Simulation summary

NaAlGe (1 0 0) (P4/nmm, No. 129) (6.3 Å thick) was studied in MS2 (remark: doubtful), where its E_vac − EF equals 3.69 eV.
T2-MgAl2C2 (10-11) (5.2 Å thick) was studied in r2SCAN, where its valence band maximum below the vacuum level equals 3.66 eV.
An isolated sheet of O1-nickel dioxide (P-3m1, No. 164) (2-layer slab) was studied in rev-vdW-DF2, where its valence band maximum below the vacuum level equals 8.24 eV.
Within PBE, a neutral O vacancy (site 2 of 3) in Ti3Se2O4 (C2) (27-atom cell) is found to have an average outward displacement of the defect's nearest neighbors of -0.213 angstrom and a largest displacement of a host atom of 0.396 angstrom.
Within SevenNet-l3i5+D3(BJ) (machine-learned potential), Mg2HgZnSe4 (0 1 0) (Cm, No. 8) (6.3 Å thick) is found to have a specific surface energy of 0.51 J/m2.
Within PBE, CuPt-ordered InGaAs2 (11-20) (4.2 Å thick) is found to have a specific surface energy of 0.37 J/m2.
HfGeSi2O8 (Pmmm, No. 47) was studied in PBE, where its harmonic mean of the directional hole effective masses equals 1.766 m_0, its polycrystalline shear modulus in the Voigt-Reuss-Hill approximation equals 130.2 GPa, its Hill Young's modulus EH equals 327.6 GPa, its highest Γ-point phonon frequency of the simulation cell equals 913.0 cm^-1, its Poisson's ratio νH in the Hill approximation equals 0.258 and its polycrystalline P-wave velocity equals 8.048 km s⁻¹.
A neutral vacant Si site (next to 1 Si and 3 Sn) in SnSi3 (R-3m, No. 166) (32-atom supercell, Sn-rich conditions) was studied in PET-OMat-S (machine-learned potential), where its E_form equals 1.35 eV.
NbMo2WSe8 (Pmm2, No. 25) was studied in r2SCAN+D3(BJ), where its average distance from W to its 6 nearest neighbors equals 2.535 angstrom.
The (100) surface of FeGa3 (P42/mnm) (12.4 Å film) was studied in PET-OMat-S (machine-learned potential), where its specific surface energy equals 1.53 J/m2.
An isolated sheet of germanium carbide (GeC) (P-6m2, No. 187) (2-layer slab) was studied in rev-vdW-DF2 (remark: doubtful), where its valence band maximum below the vacuum level equals 4.73 eV.
Within PBEsol, CdZnSe2 (0 1 0) (Cm, No. 8) (6.2 Å thick) is found to have a mean distance to the closest neighbouring atom of 2.454 angstrom, an extent of the slab's atomic coordinates along the surface normal of 4.623 angstrom and a shortest interatomic distance of 2.370 angstrom.
Within HSE06@PBE, Ga5AlN6 (Cm) is found to have a calculated largest gap near EF of 3.546 eV and a calculated energy gap between occupied and unoccupied states of 3.546 eV.
InGaAl2P3As (Pmm2, No. 25) was studied in PBE, where its mean atomic volume equals 22.8 Å³/atom.
Pb2SeS (P4/mmm) was studied in HSE06 (remark: doubtful: it includes the strain energy of another functional's geometry), where its excess enthalpy over a mechanical mixture of Fm-3m PbS and Fm-3m PbSe equals 12.40 meV atom⁻¹.
A neutral N interstitial in fcc copper (27-atom cell, μi = μi(pure element)) was studied in PET-OMAD-S (machine-learned potential), where its E_form equals 1.88 eV.